{"formula": "anatase TiO2 with 1 Sr for Ti and 2 Ta for Ti in 8 formula units", "case": "lowest arrangement found, stress-free, space group P1, the ideal anatase cell's axes a ≤ b", "xc": "LDA", "remark": "the same calculation in r2SCAN+rVV10 missed its lab check; the cell is polar, so this may be a frozen ferroelectric's response", "soft-mode wavenumber along a [cm-1]": 235, "soft-mode frequency (E ∥ b) [cm-1]": 117, "frequency of the soft mode polarized along c [cm-1]": 256, "ratio of the soft-mode dielectric strength to the ionic permittivity along a": 0.13, "soft-mode fraction of the ionic dielectric constant along b": 0.24, "fraction of the c-axis ionic permittivity due to the soft mode": 0.14}
{"formula": "rutile TiO2", "case": "(111) film at -3% biaxial strain, space group Cm, the ideal rutile cell's axes a ≤ b", "xc": "r²SCAN+rVV10", "remark": "this method missed its lab check; functionals disagree on how polar it is; the cell is polar, so this may be a frozen ferroelectric's response; r2SCAN+rVV10 missed a lab check of how strain shifts anatase's soft mode; undoped rutile TiO2 comes out much too soft", "soft-mode wavenumber along a [cm-1]": 62, "soft-mode frequency (E ∥ b) [cm-1]": 62, "frequency of the soft mode polarized along c [cm-1]": 62, "ratio of the soft-mode dielectric strength to the ionic permittivity along a": 0.61, "soft-mode fraction of the ionic dielectric constant along b": 0.61, "fraction of the c-axis ionic permittivity due to the soft mode": 0.59}
{"formula": "periodically repeated stack of (100)-oriented TiO2 and ZrO2 layers on a common anatase lattice", "case": "1 and 1 cation planes in turn, stress-free, space group P21/m, the ideal anatase cell's axes", "xc": "r²SCAN+rVV10", "remark": "this method missed its lab check", "soft-mode wavenumber along a [cm-1]": 168, "soft-mode frequency (E ∥ b) [cm-1]": 51, "frequency of the soft mode polarized along c [cm-1]": 303, "ratio of the soft-mode dielectric strength to the ionic permittivity along a": 0.11, "soft-mode fraction of the ionic dielectric constant along b": 0.19, "fraction of the c-axis ionic permittivity due to the soft mode": 0.10}
{"formula": "8-formula-unit anatase TiO2 supercell with 1 Hf substituted for Ti", "case": "(001)-oriented film under -2% biaxial strain, space group P-42m, axes of the ideal anatase cell with a ≤ b", "xc": "PBEsol", "remark": "the same calculation in r2SCAN+rVV10 missed its lab check; its symmetry isn't settled; r2SCAN+rVV10 missed a lab check of how strain shifts anatase's soft mode", "soft-mode wavenumber along a [cm-1]": 136, "soft-mode frequency (E ∥ b) [cm-1]": 136, "frequency of the soft mode polarized along c [cm-1]": 287, "ratio of the soft-mode dielectric strength to the ionic permittivity along a": 0.11, "soft-mode fraction of the ionic dielectric constant along b": 0.11, "fraction of the c-axis ionic permittivity due to the soft mode": 0.43}
{"formula": "Ruddlesden-Popper Sr2TiO4 with 2 Zr for Ti in 4 formula units", "case": "lowest arrangement found, stress-free, space group P21/c, the ideal Ruddlesden-Popper cell's axes a ≤ b", "xc": "PBEsol", "remark": "the same calculation in r2SCAN+rVV10 missed its lab check", "soft-mode wavenumber along a [cm-1]": 140, "soft-mode frequency (E ∥ b) [cm-1]": 140, "frequency of the soft mode polarized along c [cm-1]": 192, "ratio of the soft-mode dielectric strength to the ionic permittivity along a": 0.16, "soft-mode fraction of the ionic dielectric constant along b": 0.16, "fraction of the c-axis ionic permittivity due to the soft mode": 0.23}
{"formula": "rutile TiO2 with 2 Al for Ti and 1 O vacancy in 16 formula units", "case": "lowest arrangement found, (101) film strained 50% of the way to the lattice of RuO2, space group P1, the ideal rutile cell's axes", "xc": "LDA", "remark": "the same calculation in r2SCAN+rVV10 missed its lab check; the rutile cell can't hold a distortion that may lower it; for one orientation of the dopants; the cell is polar, so this may be a frozen ferroelectric's response; r2SCAN+rVV10 missed a lab check of how strain shifts anatase's soft mode; undoped rutile TiO2 comes out much too soft", "soft-mode wavenumber along a [cm-1]": 88, "soft-mode frequency (E ∥ b) [cm-1]": 88, "frequency of the soft mode polarized along c [cm-1]": 62, "ratio of the soft-mode dielectric strength to the ionic permittivity along a": 0.32, "soft-mode fraction of the ionic dielectric constant along b": 0.28, "fraction of the c-axis ionic permittivity due to the soft mode": 0.61}
{"formula": "a (100) superlattice of anatase TiO2 and SiO2", "case": "1 and 1 cation planes in turn, stress-free, space group P21/m, the ideal anatase cell's axes", "xc": "LDA", "remark": "the same calculation in r2SCAN+rVV10 missed its lab check", "soft-mode wavenumber along a [cm-1]": 432, "soft-mode frequency (E ∥ b) [cm-1]": 416, "frequency of the soft mode polarized along c [cm-1]": 511, "ratio of the soft-mode dielectric strength to the ionic permittivity along a": 0.42, "soft-mode fraction of the ionic dielectric constant along b": 0.21, "fraction of the c-axis ionic permittivity due to the soft mode": 0.76}
{"formula": "perovskite NdLuO3", "case": "stress-free, space group Pnma, pseudocubic axes a ≤ b ≤ c", "xc": "r²SCAN+rVV10", "remark": "this method missed its lab check", "soft-mode wavenumber along a [cm-1]": 137, "soft-mode frequency (E ∥ b) [cm-1]": 137, "frequency of the soft mode polarized along c [cm-1]": 91, "ratio of the soft-mode dielectric strength to the ionic permittivity along a": 0.17, "soft-mode fraction of the ionic dielectric constant along b": 0.17, "fraction of the c-axis ionic permittivity due to the soft mode": 0.36}